Pb2B2O5 [P1, triclinic], Ge at the B position (Ge_B), 1a site, fractional coordinates 0.2, 0.35, 0.01, growth limit where the defect forms most readily
functional: r2SCAN with HSE06 band edges
formation energy with Fermi level at valence band top (charge +1): -1.50 eV
formation energy with Fermi level at valence band top (charge -1): 4.66 eV

2H-BaNiO3, F at the O position (F_O), under the most favorable growth conditions for the defect
functional: r2SCAN with HSE06 band edges
remark: further charges may be stable
formation energy with Fermi level at valence band top (charge +1): -0.88 eV
formation energy with Fermi level at valence band top (charge 0): 0.96 eV

chalcopyrite CuBS2, native B interstitial (B_i), under the most favorable growth conditions for the defect
functional: r2SCAN with HSE06 band edges
remark: further charges may be stable
formation energy with Fermi level at valence band top (charge +3): 3.03 eV
formation energy with Fermi level at valence band top (charge +1): 2.13 eV
formation energy with Fermi level at valence band top (charge 0): 3.99 eV
formation energy with Fermi level at valence band top (charge -1): 5.47 eV
formation energy with Fermi level at valence band top (charge -2): 8.38 eV
formation energy with Fermi level at valence band top (charge -3): 11.17 eV

KPO3 [P21/c], S on O's site, site 4e at 0.27 0.55 0.03, in the growth that favours it most
functional: r2SCAN with HSE06 band edges
remark: further charges may be stable
formation energy with Fermi level at valence band top (charge 0): 0.21 eV

Ca5Si2N6 [C2/m], interstitial Si, in the growth that favours it most
functional: r2SCAN with HSE06 band edges
formation energy with Fermi level at valence band top (charge +3): -0.74 eV

CsNbB2O6 [Pmn2_1, orthorhombic], W at the Nb position (W_Nb), under the most favorable growth conditions for the defect
functional: r2SCAN with HSE06 band edges
formation energy with Fermi level at valence band top (charge +1): -3.25 eV
formation energy with Fermi level at valence band top (charge 0): 0.86 eV
formation energy with Fermi level at valence band top (charge -1): 5.27 eV

Sc3Ga5O12 [Ia-3d], Mn on Sc's site, in the growth that favours it most
functional: r2SCAN with HSE06 band edges
remark: further charges may be stable
formation energy with Fermi level at valence band top (charge +4): -0.13 eV
formation energy with Fermi level at valence band top (charge +2): -0.63 eV
formation energy with Fermi level at valence band top (charge 0): 1.32 eV

V2O5 [Pnma, orthorhombic], Mo at the vanadium position (Mo_V), 4c position, (x, y, z) = (0.37, 0.25, 0.02), μi fixed by equilibrium with the crystal's decomposition products
functional: r2SCAN+rVV10 with HSE06 band edges
formation energy with Fermi level at valence band top (charge +1): -2.21 eV
formation energy with Fermi level at valence band top (charge 0): 0.51 eV
formation energy with Fermi level at valence band top (charge -1): 4.91 eV

K3P6N11 [P4_132, cubic], Ba at the K position (Ba_K), 8c position, (x, y, z) = (0.75, 0.75, 0.75), μi fixed by equilibrium with the crystal's decomposition products
functional: r2SCAN with HSE06 band edges
formation energy with Fermi level at valence band top (charge +1): -2.44 eV
formation energy with Fermi level at valence band top (charge -1): 5.35 eV
formation energy with Fermi level at valence band top (charge -2): 11.11 eV
formation energy with Fermi level at valence band top (charge -3): 15.72 eV

β-Ga2O3 [C2/m], Fe on Ga's site, site 4i at 0.34 0 0.19, in the growth that favours it most
functional: r2SCAN with HSE06 band edges
formation energy with Fermi level at valence band top (charge +2): -2.02 eV
formation energy with Fermi level at valence band top (charge +1): -1.14 eV
formation energy with Fermi level at valence band top (charge 0): 0.28 eV

BaZn2(AsO4)2 [P2_1/c, monoclinic], antisite Ba on the Zn sublattice (Ba_Zn), 4e site at (0.43, 0.08, 0.72), most favorable growth conditions for the defect
functional: r2SCAN with HSE06 band edges
remark: further charges may be stable
formation energy with Fermi level at valence band top (charge +1): 0.48 eV
formation energy with Fermi level at valence band top (charge 0): 1.65 eV

V2O3(SeO3)2 [P2_1/c, monoclinic], Mo at the vanadium position (Mo_V), 4e site at (0.04, 0.17, 0.43), most favorable growth conditions for the defect
functional: r2SCAN+rVV10 with HSE06 band edges
remark: further charges may be stable
formation energy with Fermi level at valence band top (charge +1): -2.11 eV
formation energy with Fermi level at valence band top (charge 0): 0.39 eV

Wadsley–Roth Nb9O21(PO4) [I-4, tetragonal], Ti at the Nb position (Ti_Nb), 8g site at (0.11, 0.22, -0.01), under growth conditions most favorable to the defect
functional: r2SCAN with HSE06 band edges
remark: By its imaginary polar vibration the perfect crystal would distort at 0 K, and these numbers are for the undistorted form
formation energy with Fermi level at valence band top (charge +2): -1.13 eV
formation energy with Fermi level at valence band top (charge -1): 2.73 eV

diopside-type CaMgGe2O6, antisite Ca on the Mg sublattice (Ca_Mg), under the most favorable growth conditions for the defect
functional: r2SCAN with HSE06 band edges
formation energy with Fermi level at valence band top (charge 0): 0.41 eV

Aurivillius-phase Bi2W2O9 [Pbcn, orthorhombic], Cl at the O position (Cl_O), Wyckoff position 8d at (0.09, 0.47, 0.99), chemical potential limit that minimizes the defect formation energy
functional: r2SCAN with HSE06 band edges
formation energy with Fermi level at valence band top (charge +1): -0.73 eV

YAl7N8 [Cm], Mn on Y's site, in the growth that favours it most
functional: r2SCAN with HSE06 band edges
remark: Its formation energy is below zero at every Fermi level, so either the crystal takes up this defect in bulk, or a competing phase that would limit it isn't listed
formation energy with Fermi level at valence band top (charge 0): -0.89 eV

CsCa(N3)3·H2O [P-1, triclinic], Cl at the O position (Cl_O), at the chemical potentials of the host's decomposition phases
functional: r2SCAN with HSE06 band edges
formation energy with Fermi level at valence band top (charge +1): 0.41 eV

Ca2VO4Cl [Pbcm, orthorhombic], La at the Ca position (La_Ca), Wyckoff position 4d (0.36, 0.53, 0.25), growth conditions most favorable for the defect
functional: r2SCAN with HSE06 band edges
remark: further charges may be stable
formation energy with Fermi level at valence band top (charge 0): 0.83 eV

ferroelectric orthorhombic ZrO2, Ti interstitial (Ti_i), under the most favorable growth conditions for the defect
functional: r2SCAN with HSE06 band edges
remark: further charges may be stable
formation energy with Fermi level at valence band top (charge +1): -0.52 eV

Ba3AlF9 [Pnma, orthorhombic], Si at the Al position (Si_Al), under the most favorable growth conditions for the defect
functional: r2SCAN with HSE06 band edges
formation energy with Fermi level at valence band top (charge +1): -5.22 eV
formation energy with Fermi level at valence band top (charge -1): 8.89 eV
formation energy with Fermi level at valence band top (charge -2): 16.53 eV
formation energy with Fermi level at valence band top (charge -3): 23.37 eV

Y3Al5O12 garnet, W at the Y position (W_Y), under the most favorable growth conditions for the defect
functional: r2SCAN with HSE06 band edges
formation energy with Fermi level at valence band top (charge +3): -6.20 eV
formation energy with Fermi level at valence band top (charge +2): -4.51 eV
formation energy with Fermi level at valence band top (charge +1): -1.45 eV
formation energy with Fermi level at valence band top (charge 0): 3.32 eV
formation energy with Fermi level at valence band top (charge -1): 9.28 eV

Y4GeO8 [Pnma, orthorhombic], Al at the Ge position (Al_Ge), under the most favorable growth conditions for the defect
functional: r2SCAN with HSE06 band edges
remark: further charges may be stable
formation energy with Fermi level at valence band top (charge -1): 2.45 eV

Sr2TeF2 [I4/mmm, tetragonal], O at the F position (O_F), under the most favorable growth conditions for the defect
functional: r2SCAN with HSE06 band edges
formation energy with Fermi level at valence band top (charge 0): 0.64 eV
formation energy with Fermi level at valence band top (charge -1): 0.71 eV

ZnInGaO4 [R3m], Br on O's site, site 3a at 0 0 0.36, in the growth that favours it most
functional: r2SCAN with HSE06 band edges
remark: further charges may be stable
formation energy with Fermi level at valence band top (charge +1): -1.20 eV